Computed values

the reaction CH3OH* → CH2OH* + H* on Ir(111) precovered with 1.9 (EtCp) per nm², 1.61 nm² cell by rev-vdW-DF2 → C-H distance in the transition state (breaking bond) 1.51 Å, magnitude of the transition state's imaginary frequency (rigid slab) 781 cm-1, net Bader charge on the adsorbate in the transition state 0.03 e, zero-point correction to the forward barrier -0.13 eV
reaction CH3CH(CH3)CH3* → CH3CH(CH2)CH3* + H* on Al-terminated γ-TiAl(110) precovered with 4.4 Al(CH3) per nm², supercell area of 1.37 nm² by rev-vdW-DF2 → C-H distance in the transition state (breaking bond) 1.60 Å, magnitude of the transition state's imaginary frequency (rigid slab) 1132 cm-1, net Bader charge on the adsorbate in the transition state -0.99 e, zero-point correction to the forward barrier -0.19 eV
surface reaction CH3CCHC_ads → CH2CCHC_ads + H_ads on single-crystal Rh(100) by rev-vdW-DF2 → C-H distance in the transition state (breaking bond) 1.57 Å, magnitude of the transition state's imaginary frequency (rigid slab) 850 cm-1, net Bader charge on the adsorbate in the transition state -0.46 e, zero-point correction to the forward barrier -0.16 eV
reaction TiCpCl3* → Ti(cyclo[CCHCHCHCH])Cl3* + H* on Si-terminated C54-TiSi2(111) precovered with 3.7 N(CH3)2 per nm², supercell area of 1.36 nm² by rev-vdW-DF2 (remark: the layer rearranges into a higher form than its reference, and a lower one may exist) → C-H distance in the transition state (breaking bond) 1.70 Å, magnitude of the transition state's imaginary frequency (rigid slab) 795 cm-1, net Bader charge on the adsorbate in the transition state -1.08 e, zero-point correction to the forward barrier -0.19 eV
surface reaction CHC_ads → C2_ads + H_ads on Ti5Si3(0001), Si/Ti termination by rev-vdW-DF2 (remark: the program warned about an electronic state) → C-H distance in the transition state (breaking bond) 1.48 Å, magnitude of the transition state's imaginary frequency (rigid slab) 829 cm-1, net Bader charge on the adsorbate in the transition state -2.12 e, zero-point correction to the forward barrier -0.15 eV